First-principles data

According to DFT (r2SCAN), Ta6CrGa (space group Pm-3) has a formation energy of -0.06 eV/atom.
At the hybrid DFT (HSE06) level, indium gallium antimonide (In2Ga5Sb7) (space group Cm) shows a formation energy of -0.23 eV/atom.
According to SevenNet-l3i5 (machine-learned potential), Sc3In3Sb2Te4 (space group P-1) has a formation energy of -0.69 eV/atom.
According to MS0, the Rh-Co-Ru-Ti compound Rh3CoRu3Ti (space group Pmm2) (remark: doubtful: it includes the strain energy of another functional's geometry) has a formation energy of -0.12 eV/atom.
According to MS0, lanthanum nickel nitride (LaNiN) (space group P42/mmc) has a formation energy of -0.85 eV/atom.
At the DFT-PBEsol level, the La-Zn-Al compound La2Zn3Al6 (space group P-62m) shows a formation energy of -0.37 eV/atom.
At the TM level, ordered Hg0.2Zn0.8Se0.2Te0.8 (space group R3m) (remark: doubtful: it includes the strain energy of another functional's geometry) shows a formation energy of -0.30 eV/atom.
At the DFT (r2SCAN) level, Sc8Si4CN (space group Cmmm) shows a formation energy of -0.96 eV/atom.
According to DFT-PBEsol, cadmium niobium vanadium oxide (CdNbVO6) (space group Amm2) has a formation energy of -2.15 eV/atom.
According to mBEEF, the La-Pd-Pt-Al compound La2Pd5Pt3Al6 (space group Pm) (remark: doubtful: it includes the strain energy of another functional's geometry) has a formation energy of -1.09 eV/atom.
At the DFT-PBEsol level, the Ti-Co compound Ti2Co (space group Fd-3m) shows a formation energy of -0.31 eV/atom.
At the mBEEF level, the Mg-Pd-Al compound Mg2PdAl (space group P63/mmc) (remark: doubtful: it includes the strain energy of another functional's geometry) shows a formation energy of -0.59 eV/atom.
At the PET-OMAD-S+D3(BJ) (machine-learned potential) level, gallium sulfide (GaS2) (space group P-1) (remark: doubtful: it relaxed to a cell whose proportions differ from the given one's by over 8%) shows a formation energy of -0.58 eV/atom.
According to r2SCAN+D3(BJ), BiIO4 (space group Pca21) has a formation energy of -0.89 eV/atom.
At the DFT (r2SCAN) level, the Nb-Co-Ni-Al compound Nb4Co5NiAl2 (space group Amm2) shows a formation energy of -0.23 eV/atom.
According to DFT-PBEsol, the Ti-V-Mn-Cu compound Ti6V6MnCu2 (space group Fmmm) has a formation energy of -0.07 eV/atom.